crystal, space group, case, theory, volume per atom [Å3/atom]
In2Ca3O6, "I4/mmm, no. 139", at 6 GPa, PET-MAD-S 1.6 (machine-learned potential), 13.8